{"formula": "hexafluoroacetylacetone (enol) adsorbed on Si(100)-(2×1), with one NH2 and one H on each dimer, and every NH2 on the same side of the row", "case": "coverage 0.85 per nm², reacted: 1 of its O on 1 Si, 1 of its C on 1 Si, inserted into a surface bond, and in the surface 1 Si-Si bond opened", "xc": "HSE06-D3//r²SCAN+rVV10", "remark": "not checked against measurements; other products may be lower", "E_ads for reactive adsorption from the gas phase (negative if exothermic) [eV]": -1.56}
{"formula": "Ru(0001), with a full layer of H in fcc hollows", "case": "Si atom (in a molecule with no bond to the surface; bonded to N and 3 C) of intact adsorbed SiMe3(NMe2), coverage 0.99 per nm²", "xc": "r²SCAN ΔSCF on r²SCAN+rVV10 geometries", "remark": "its lab check passed, but had no case like this; the hole is probably overscreened in this small cell", "Si 2p3/2 core-level binding energy relative to E_F (calibrated against one experimental peak) [eV]": 100.17}